N impurity in a Σ3(110) twist boundary of BCC W, interstitial solute, 4.69×10¹⁴ atoms/cm² | r2SCAN meta-GGA | minimum N-W internuclear distance: 2.05 Å | N solute Bader net charge: -1.63 e | additional expansion perpendicular to the boundary plane vs. the clean boundary: 0.19 Å